Calculated properties

Formula & Case & Theory & Remark & Lowest harmonic normal-mode frequency within the band [cm^-1] & Maximum harmonic wavenumber among the band's modes [cm^-1] \\
\hline
β-Si3N4(10-10) with 4.5 NH2 and 4.5 NH per nm² & band of the Si-N stretch of NH2 bonded to Si (2 modes per cell) at the reacting site after the step N-H* + HfCl4 → N-HfCl3* + HCl, 1.3 nm² cell & r2SCAN+rVV10 & such values missed their lab check in r2SCAN+rVV10; the product may have lower forms & 800 & 814 \\
α-cristobalite SiO2(101) surface with 4.9 single silanol groups per nm² & band of the C-H stretch of CH bonded to two C and Zr (5 modes per cell) at the reacting site after the step O-SiMe3* + ZrCp(NMe2)3 → O-Zr(C5H5)(NMe2)2* + SiMe3(NMe2) (earlier: SiMe3(NMe2) binds at O-H and loses NMe2 as HNMe2), 1.6 nm² surface cell & r2SCAN+rVV10 & such values missed their lab check in r2SCAN+rVV10; the product may have lower forms & 3200 & 3231 \\